First-principles data

crystal, case, functional, remark, mean polar displacement of Ta along a [Å], mean polar displacement of Ta along b [Å], mean polar displacement of Ta along c [Å]
Nb-alloyed KTaO3 perovskite with 1 Nb on the Ta sublattice per 8 formula units, "stress-free, space group R3m, pseudocubic axes a ≤ b ≤ c", DFT-PBEsol, not checked against measurements; functionals disagree on whether it's polar; includes local shifts around the defects, 0.017, 0.017, 0.017